## a free-standing (110) film of 6 cation layers cut from tetragonal (P42/nmc) HfO2, indexed on a 3.6 × 3.6 × 5.2 Å cell, with 2 NH3 taken up on each face per 26 Å² cell
r2SCAN+rVV10 results
remark: not checked against measurements; the film left that phase as it relaxed, and what it became depends on the search; the phase may yet survive in DFT
average bond length d_avg in cation layer 1 from the surface (mean of both sides of the slab): 2.114 Å
average bond length d_avg in cation layer 2 from the surface (mean of both sides of the slab): 2.120 Å
average bond length d_avg in cation layer 3 from the surface (mean of both sides of the slab): 2.119 Å

## alpha-Al2O3 (R-3c, no. 167), hydrogen-magnesium pair (H_i–Mg_Al), charge 0, C1 symmetry, local vibrational mode: the 3rd highest of 3, a bend or wag of H across its bond to O
PBEsol at r2SCAN's lattice results
mode frequency (harmonic): 1029 1/cm

## bare Co(0001) slab, O atom (bonded to C, and to Co of the surface; one of 3 alike) of intact adsorbed Mo(CO)6, adsorbed at an areal density of 1.19/nm²
RPBE ΔSCF on r2SCAN+rVV10 geometries results
remark: not checked against measurements; at best metastable, as a reacted form is lower
O 1s binding energy plus the adsorbate-free surface's work function, minus the 1s binding energy of O bonded to C in gaseous hexacarbonylmolybdenum: -3.99 eV

## *Ti(NH3)Cl4 → *Ti(NH2)Cl4 + *H on the N/Ti-terminated TiN(100) facet
harmonic transition-state theory on rev-vdW-DF2 results
remark: this method missed its lab check on barriers; a much lower path may exist
decadic logarithm of the forward rate coefficient in s⁻¹ at 200 °C: -4.7
decadic logarithm of the forward rate coefficient in s⁻¹ at 300 °C: -1.8
decadic logarithm of the forward rate coefficient in s⁻¹ at 400 °C: 0.3
log10 kb (s⁻¹ per site, unit coverages) at 300 °C: 5.4

## P_Ni substitutional defect at the coincidence-site interface of NiAl(110) and cubic (3C) SiC(111) with Si termination, A = 1.16 nm² per solute, coincidence lattice of 10:14 surface meshes, azimuthal rotation 10.9°, SiC strained by 1.4% and -0.6%
PBEsol results
remark: the same calculation in r2SCAN missed its lab check; an idealized interface, with no sites tried inside the SiC
change in Griffith work of interfacial separation per solute atom (Rice-Wang, negative if embrittling), solute on the NiAl fracture surface: -0.48 eV

## gaseous Fe(iPr-amd)2, iPr-amd: N,N'-diisopropylacetamidinato
PBE0-D3(BJ) results
E(S=1) − E(S=2): 59.5 kJ mol⁻¹

## the reaction Al(CH3CH(CH2)CH3)2(Me-amd)* → Al(CH3CH(CH2)CH3)2* + Me-amd* on Al/Sc-terminated Al3Sc(111), Me-amd: N,N'-dimethylacetamidinate
optB88-vdW//rev-vdW-DF2 results
remark: the same calculation in rev-vdW-DF2 missed its lab check
energy barrier for the surface reaction from the adsorbed initial state: 0.25 eV
saddle-point energy with respect to the gaseous reactant: -1.45 eV

## gaseous SOBr, name: bromooxosulfur
ωB97M-V//ωB97X-D3(BJ) results
energy of the relaxed cation relative to the cation at the neutral geometry: -0.23 eV

## Ru (P63/mmc, no. 194), off-center F on the Ru site
RPBE results
remark: not checked against measurements
formation energy relative to the most stable F site: 0.00 eV

## diamond cubic Si (Fd-3m, no. 227), hydrogen-carbon pair (H_i–C_Si), charge 0, spin 1/2, about C3v symmetry, nucleus: Si with 1 H at 2.14 Å and 3 Si at 2.31 Å, with the most spin
PBEsol on HSE06 geometries results
remark: the isotropic part lacks core polarization
A_iso(²⁹Si): -76.4 MHz
b(²⁹Si) (A∥ = a + 2b): -47.5 MHz

## LaSnZn (P63/mmc, no. 194), DFT-r2SCAN optimised crystal structure
HSE06 + Boltzmann transport with a constant mean free path results
remark: the same calculation in r2SCAN missed its lab check; the mean Hall coefficient's sign depends on the scattering that is assumed
ordinary RH (B ∥ a, B → 0, 295 K): -23.8 ×10⁻¹⁰ m³/C
low-field ordinary Hall coeff. (295 K, B ∥ c, n-type negative): -4.47 ×10⁻¹⁰ m³/C
ordinary Hall effect (OHE) coefficient averaged over orientations at 295 K (weak field, negative for electrons): -17.4 ×10⁻¹⁰ m³/C

## amorphous In-Ga mixed oxide with a molar In-to-Ga ratio of 1:1, Ga atom (bonded to 4 O; to 5 O without the defect; 3.94 Å from the defect) at an O vacancy (charge +2; the missing O was bonded to 4 In; nearest metals In at 2.1 Å, In at 2.2 Å, In at 2.5 Å, In at 2.7 Å and Ga at 3.7 Å)
HSE06 on r2SCAN geometries results
remark: such values missed their lab check; a learned potential made the glass
⁷¹Ga C_Q: -20.8 MHz